Calculated properties

| formula | theory | remark | solute segregation energy from the preferred site in bulk iridium (negative for binding) [eV] |
|---|---|---|---|
| GB diffusion of H in fcc Ir, Σ9 (114)[1-10] symmetric tilt boundary | RPBE | the same calculation in r2SCAN missed its lab check | -0.70 |